Calculated properties

compound, theory, shortest distance across [Å], interface dipole [eV]
orthorhombic AlO₂H(100) on top of cubic Si(100), r2SCAN+rVV10, 1.51, -1.51